Task: estimate the r²SCAN result for the (Ti_Ga + Va_Ga) complex in monoclinic Ga₂O₃ (q = -2, 4-fold coordinated Ga site, host Ga–O bond lengths 1.84–1.87 Å).
Answer: q_Bader(O) averaged over 2 atoms 1.9 Å from the defect center -1.25 e, q_Bader(O) averaged over 4 atoms 2.0 Å from the defect center -1.27 e, q_Bader(Ga) averaged over 4 atoms 2.9 Å from the defect center 1.97 e, q_Bader(Ga) averaged over 3 atoms 3.4 Å from the defect center 1.92 e and q_Bader(O) averaged over 2 atoms 3.8 Å from the defect center -1.27 e

Task: estimate the RPBE//rev-vdW-DF2 result for the reaction MoH2Cp2* → MoHCp2* + H* on Si-terminated tetragonal MoSi2(112) precovered with 3.6 N(CH3)2 per nm² (supercell area of 1.65 nm²) (remark: it binds differently on the clean surface).
Answer: change in transition-state energy from the clean surface, with both energies relative to the gas 2.80 eV

Task: estimate the LAK on r2SCAN geometries result for an O atom (bonded to 2 Ga and 1 Zn; 3.32 Å from the defect) at an O vacancy with one H 2.0 Å away (charge -1; as H on metal; the missing O was bonded to 1 In and 2 Ga; the metals nearest to the vacant site are In at 1.5 Å, Ga at 2.0 Å, Ga at 2.6 Å, Zn at 3.3 Å and Ga at 3.4 Å) in amorphous In-Ga-Zn oxide (In:Ga:Zn = 2:3:1) (remark: such values missed their lab check; a learned potential made the glass; it may ionize in a larger cell; metals trap two of the electrons, and in HSE06 such forms are almost never as stable as charge +1).
Answer: ¹⁷O C_Q 5.02 MHz

Task: estimate the LAK ΔSCF on r2SCAN geometries result for a Zn atom (neighbours O at 1.88, 1.93, 2.04 and 2.09 Å; nearest metal Ga at 2.93 Å; 2.67 Å from the defect) at an O vacancy (charge +2; the missing O was bonded to 2 Ga and 1 Zn; nearest metals Ga at 2.0 Å, Ga at 2.3 Å, Ga at 2.6 Å, Zn at 2.7 Å and In at 3.4 Å) in amorphous In-Ga-Zn-O (In:Ga:Zn = 1:4:1) (remark: not checked against measurements; a learned potential made the glass; includes a lasting rearrangement of the glass; without the cell's charged background, about 0.2 eV higher per unit of positive charge).
Answer: Zn 2p chemical shift in binding energy, referenced to the average of all Zn sites in the defect-free film 0.21 eV

Task: estimate the r2SCAN+rVV10 result for the 4H-SiC(0001) surface with every top-layer Si capped by one H, after 3.1 H per nm² are exchanged for Cl (0.98 nm² supercell) (remark: on the hexagonally stacked one of this polytype's two terraces).
Answer: N_broken (back bonds, per cell) 0

Q: What does r²SCAN give for V_N near the Al₂O₃/GaN(0001) interface (6.2 Å deep in GaN, interface 2, N-face (0001̄) GaN/Al₂O₃) (remark: one site in one model; one charge is only metastable; the same calculation in HSE06 missed its lab check)?
A: The thermodynamic charge-state transition energy (+3/+2) from the valence band top of GaN is -0.15 eV, the thermodynamic charge-state transition energy (+3/+1) from the valence band top of GaN is -0.16 eV, the thermodynamic charge-state transition energy (+2/+1) from the valence band top of GaN is -0.17 eV and the thermodynamic charge-state transition energy (0/-1) from the valence band top of GaN is 2.52 eV.

Q: What does transition-state theory with Eckart tunneling on ωB97M-V//ωB97X-D3(BJ) give for the homogeneous gas reaction AlH(CH₃)₂ + O → AlH(CH₂)(CH₃) + OH (abstraction by O) (remark: in ωB97M-V at 300 °C it's limited by collisions, so only an upper bound; overstated, as the saddle lies below the reactants; the pair may be trapped as a complex)?
A: The common logarithm of the limiting high-pressure reaction probability per collision at 100 °C is 0.0, the common logarithm of the limiting high-pressure reaction probability per collision at 200 °C is 0.0, the common logarithm of the limiting high-pressure reaction probability per collision at 300 °C is 0.0 and the common logarithm of the limiting high-pressure reaction probability per collision at 400 °C is 0.0.

Task: estimate the CCSD(T)//ωB97X-D3(BJ) result for gas-phase DEA with rearrangement of the fragment anion (e⁻ + Pt(O₂CH)₂ → Pt(O₂CH)⁻ + O₂CH) (remark: not checked against measurements).
Answer: thermodynamic threshold energy at 0 K 2.50 eV

Task: estimate the r²SCAN result for polar orthorhombic (Pca21) Hf0.5Zr0.5O2 with Ba on 3.12% of the cation sites and compensating vacancies on 1.56% of the O sites (clamped to the polar phase's (111) plane at +3% biaxial strain, in its own lowest orientation, one quasi-random Zr16Hf15BaO63 cell) (remark: not checked against measurements).
Answer: energy difference from the polar Pca2_1 film, E − E_film(Pca2_1) 0.0 meV per formula unit

Task: estimate the ωB97M-V/SMD//B3LYP-D4 with no outer waters and a literature proton hydration energy result for the aqueous equilibrium [WO(H2PO4)2(OH)2(H2O)] ⇌ [WO2(H2PO4)2(OH)(H2O)]⁻ + H⁺ (ligand, in any protonation state: phosphate) (remark: this method missed its lab check; the method's mean absolute error on like measurements is 4.1 log units).
Answer: acid ionization constant (pK_a) at 25 °C -6.4 and standard Gibbs free energy of reaction at 25 °C -36.5 kJ/mol

Task: estimate the HSE06-D3(BJ)//r2SCAN+rVV10 result for the reaction Ta(NMe2)5 → Ta(NMe2)4* + NMe2* (dissociative adsorption) on bare, siloxane-bridged (0001) surface of α-quartz SiO₂ (cell area 1.44 nm²) (remark: not checked against measurements).
Answer: pre-reaction adsorption energy (negative = energetically favorable) -0.85 eV

Q: What does PBEsol on r2SCAN geometries give for Y migration by the vacancy mechanism in HfN (Fm-3m) (on Hf's site, paired with a vacancy of Hf) (remark: not checked against measurements; activation energies built on it missed their lab check)?
A: The 3D migration barrier is 4.83 eV and the maximum saddle-point energy of the dopant-moving jumps, with the lowest dopant–vacancy pair as zero is 4.41 eV.

Q: What does r2SCAN+rVV10 give for the reaction Hf-N + HCl → Hf-Cl + H-N of one molecule with one Hf-N bond in a-Hf₂Si₂O₅N₂ (attack at Hf bearing 3 O and 2 N, at one 2.01 Å bond selected for a low-energy TS, leaving N attached to 4 Hf with its other bonds at 96°, 103° and 151° to this one) (remark: this method missed its lab check on reaction energies; a learned potential made the glass; other bonds change too; the search is unsure in glasses with a metal; the molecule falls apart with no barrier; the attacked bond doesn't fully break)?
A: The reaction energy relative to the gas-phase molecule and the pristine glass (negative = exothermic) is -1.24 eV.

Q: What does ωB97M-V/SMD//B3LYP-D4 give for the aqueous cleavage of the Si-O bond of Si(OH)3-OB(OH)3⁻ (a cluster model of borosilicate glass) by F⁻ with NH4⁺ (3 additional explicit water molecules, 1 M preassociated etchant, associative pathway) (remark: this method missed its lab check)?
A: The gas-phase electronic component of the free-energy barrier at 25 °C is -82.9 kJ/mol, the continuum solvation contribution to the Gibbs energy of activation at 25 °C is 45.0 kJ/mol, the zero-point energy contribution to the Gibbs free energy of activation at 25 °C is 18.7 kJ/mol, the thermal enthalpy contribution to the Gibbs free energy of activation at 25 °C is -6.2 kJ/mol and the entropic barrier −TΔS‡ at 25 °C is 69.4 kJ/mol.

Task: estimate the RPBE ΔSCF on r2SCAN+rVV10 geometries result for an N atom (bonded to N and O, and to 2 W of the surface) of intact adsorbed N2O on bare W(110) (coverage 0.88 per nm²) (remark: its lab check passed, but had no case like this; at best metastable, as a reacted form is lower).
Answer: N 1s binding energy (referenced to the Fermi level, calibrated to one measured line) 399.91 eV

Task: estimate the PBEsol on HSE06 geometries result for the Sc_Ge defect in rutile GeO₂ (No. 136) (charge 0, spin 1/2, about Cs symmetry, nucleus: Ge with 6 O at 1.81 to 1.95 Å, 1.95 Å from the atom with the most spin) (remark: the isotropic part lacks core polarization).
Answer: a_iso(⁷³Ge) 5.75 MHz and anisotropic ⁷³Ge hyperfine coupling constant b (A∥ = a + 2b) 0.10 MHz

Task: estimate the r2SCAN on r2SCAN+rVV10 geometries result for an F atom (bonded to Mo; one of 5 alike) of intact adsorbed MoF6 on (0001) face of beta-Si₃N₄ bearing 6.0 OH and 6.0 NH species per square nanometre (coverage 0.67 × 10¹⁴ cm⁻²) (remark: the surface is metastable, as it has a lower form; a bond of the surface opens; less sure, as electrons probably drifted into a level that the hole pulls down).
Answer: Bader charge on F in the core-hole state, including the charge of the hole 0.04 e and gain in QTAIM electron population of the adsorbate due to the core hole (exaggerates the charge transfer) 0.29

Q: What does RPBE give for a single Y adatom on Ni(111)?
A: The nearest-neighbor Ni distance at the saddle point of the minimum-barrier hop is 2.46 Å, the elevation above the unadsorbed surface's outermost atom at the activated state of the easiest hop is 2.02 Å, the q_Bader(TS), lowest-barrier hop is 1.33 e and the magnitude of the adatom's Hirshfeld spin moment at the transition state of the lowest-barrier hop is 0.18 μB.

Task: estimate the HSE06 result for Mg on B's site next to interstitial H in BN (F-43m) (charge +1, spin 1/2, about Cs symmetry, nucleus: N with 3 B at 1.50 to 1.52 Å and 1 Mg at 1.83 Å, 2.99 Å from the atom with the most spin, mean of 2 alike) (remark: probably depends on the cell's size).
Answer: a_iso(¹⁴N) 1.73 MHz, ¹⁴N anisotropic hyperfine constant b (A∥ = a + 2b) 3.09 MHz, ¹⁴N NQCC -2.85 MHz, quadrupole asymmetry parameter 0.08, Voronoi spin population of the atom 0.050 electrons and atomic s spin population ρs (PAW sphere) 0.001 electrons

Q: What does ωB97X-D3(BJ) give for the transition state of the gas-phase ligand exchange Hf(N(CH3)2)4 + SiCl4 → Hf(N(CH3)2)3Cl + SiCl3N(CH3)2 (reaction path with spin multiplicity 1)?
A: The distance between the Hf and N atoms of the bond being broken is 2.37 Å, the Mayer bond order of the breaking Hf–N bond is 0.37, the distance between the Si and Cl atoms of the bond being broken is 2.28 Å, the Mayer bond order of the breaking Si–Cl bond is 0.76, the Hf-Cl distance (forming bond) is 2.67 Å and the Mayer bond order of the developing hafnium–chlorine bond is 0.40.

Q: What does rev-vdW-DF2 give for solid Mn2(C8H6)(CO)6 (C8H6 has SMILES C1=CC2=CC=CC2=C1) (molecular crystal, space group P-1, 1 formula unit per primitive cell) (remark: this method missed its lab check on differences between like compounds; probably too high, as the crystal has no thermal expansion or disorder)?
A: The entropy of sublimation at 298 K and 1 bar is 242 J/(mol K).

Q: What does rev-vdW-DF2 give for the reaction Ir(cod)(Cp)* → Ir(cyclo[CCH2CH2CHCHCH2CH2CH])(Cp)* + H* on Ir(211) (cod: 1,5-cyclooctadiene) (remark: this method missed its lab check; the barrier may be far too high, as the path may not begin at the reactant's lowest pose)?
A: The saddle-point energy with respect to the gaseous reactant is -2.93 eV.

Q: What does r2SCAN+rVV10 give for the reaction O-H* + Hf(NEtMe)4 → O-Hf(NEtMe)3* + HNEtMe (first ligand exchange) on chlorine-treated α-Al₂O₃(0001) carrying 5.1 terminal Cl/nm² and 5.1 bridging OH/nm² (1.37 nm² supercell) (remark: not checked against measurements)?
A: The ΔE_ads before reaction (negative if bound) is -0.58 eV and the reaction energy for the lowest-energy site found, between separated reactants and separated products is -1.17 eV.

Q: What does ωB97M-V/SMD//B3LYP-D4 give for the aqueous cleavage of the Si-O bond of Si(OH)2-O in the ring Si(OH)2O(SiH2O) (a cluster model of strained SiO2) by F⁻ with NH4⁺ (3 further explicit waters, etchant at 1 mol/L, its parts already together, associative path) (remark: this method missed its lab check; the change with temperature is unreliable)?
A: The Gibbs free energy barrier at 80 °C (largest rise from the reactants or any preceding minimum) is 29.9 kJ/mol and the log₁₀(k_TST/s⁻¹) per bond (80 °C, [preassociated etchant] = 1 M) is 8.4.

Q: What does binary-encounter-Bethe (BEB) theory on G0W0 levels//ωB97X-D3(BJ) give for gaseous Al(SiH3)2 (name: bis(silyl)aluminium) (remark: this method missed its lab check)?
A: The maximum total electron ionization cross section σ_max is 14.0 Å².

Task: estimate the r²SCAN result for a Zn atom (neighbours O at 1.95, 1.96, 2.01 and 2.07 Å; nearest metal Zn at 2.89 Å) in amorphous In-Zn oxide (In:Zn = 2:1) (defect-free, quenched sample 4) (remark: not checked against measurements; a learned potential made the glass).
Answer: initial-state ΔBE(Zn 1s) vs. the Zn mean in the defect-free film 0.00 eV

Q: What does LC-ωPBE-D3(BJ)/SMD//B3LYP-D4 give for the wet acid-etch step hydrolysing the Sc-O bond of Sc(OH)₂(H₂O)-OSi(OH)₃, a cluster model of Sc silicate, with H₃O⁺ in water (reactants plus 3 explicit H2O, etchant conc. 1 M, hydrolysis route) (remark: this method missed its lab check; the change with temperature is unreliable; the metal has fewer neighbors than in many solids, so may react far more easily than its film; the metal may hold too few waters; ωB97M-V's barriers on metals are below measured ones; forms with a further bridge, which can be much lower, were left out)?
A: The log10 k (Eyring, per bond, k in s⁻¹, 80 °C, 1 M etchant) is 4.7 and the log10 k (Eyring, per bond, k in s⁻¹, 160 °C, 1 M etchant) is 6.0.

Task: estimate the DD-PBE0 on HSE06 geometries result for the (Mg_Al + Va_N) complex in wurtzite AlN (No. 186) (charge +1, spin 1/2, about Cs symmetry, nucleus: Al with 4 N at 1.84 to 1.90 Å, 3.16 Å from the atom with the most spin) (remark: the isotropic part lacks core polarization).
Answer: isotropic hyperfine parameter a for ²⁷Al 6.14 MHz and axial part b of the aluminum-27 hyperfine interaction (A∥ = A_iso + 2b) 0.36 MHz

Task: estimate the r2SCAN on HSE06 geometries result for the (Ga_Zr + Va_O) complex in monoclinic ZrO₂ (charge 0, spin 1/2, on the O site with 3 Zr at a mean 2.09 Å, about C1 symmetry, nucleus: Zr with 6 O at 2.04 to 2.26 Å, with the most spin) (remark: hardly checked against measurements for such a metal; this charge is never the stable one; much of the isotropic part may be the PAW potential's error; the isotropic part is numerically unsure by about 3 MHz; the orbital term is left out, and may be large; the isotropic part lacks core polarization; in a test radical the isotropic part was over 25% off the all-electron value).
Answer: isotropic component of the ⁹¹Zr hyperfine tensor -74.6 MHz

Task: estimate the DD-RSH-CAM + a hydrogenic model with r2SCAN's band mass result for the I_S defect in ordered ZnSe₀.₂₅S₀.₇₅ (No. 215) (alloy with ordered site occupancies) (remark: this method missed its lab check).
Answer: donor level (+/0) above Ev 3.67 eV and donor level (+/0) below Ec 0.03 eV

Task: estimate the r2SCAN+rVV10 result for a freestanding (101)-oriented HfO₂ thin film 8 cation layers thick, cut from the ferroelectric orthorhombic Pca2_1 phase (polar axis along c, under -1.5% biaxial strain, clean surfaces) (remark: not checked against measurements).
Answer: bulk energy difference ΔE (equally strained parent crystal minus unstrained monoclinic P21/c) 65.0 meV per cation

Q: What does r2SCAN+rVV10 give for Be-doped polar orthorhombic Hf₀.₅Zr₀.₅O₂ (Pca2₁) with Be on 3.12% of cation sites and charge-compensating vacancies on 1.56% of O sites (coherent with the (001) plane of the polar phase at +2% biaxial strain, in its own most stable orientation, one SQS supercell (Zr₁₆Hf₁₅BeO₆₃)) (remark: not checked against measurements)?
A: The smallest pseudocubic lattice constant is 4.985 Å, the intermediate-length cell edge in the pseudocubic setting is 5.139 Å and the longest cell edge in the pseudocubic setting is 5.349 Å.